Simulation summary

[r²SCAN+rVV10//rev-vdW-DF2] OH on Ni-terminated δ-Ni2Si(100) (b < a < c setting) with 13.4 Si nm⁻² preadsorbed, simulation cell of 1.05 nm² in the surface plane (remark: the same calculation in rev-vdW-DF2 missed its lab check on clean surfaces; the surface itself rearranges): formation energy w.r.t. H2O(g) + H2(g) = -1.82 eV, change in E_ads with respect to the pristine surface (positive = less strongly bound) = -1.03 eV
[transition-state theory on RPBE//r²SCAN+rVV10] alpha-cristobalite SiO2 (101) surface, single silanol coverage 4.9 /nm², reaction O-WF5* + BH3 → O-WHF4* + BH2F (ligand swap with a co-reactant; following O-H* + WF6 → O-WF5* + HF; the grafted W is bonded to one O of the surface), 1.63 nm² slab cell (remark: not checked against measurements; a higher saddle may lie on the way; a lower path may exist): common logarithm of the rate constant in s⁻¹ for the adsorbed reactant to cross the barrier at 300 °C = 2.3, common logarithm of the rate constant in s⁻¹ for the adsorbed reactant to cross the barrier at 400 °C = 3.7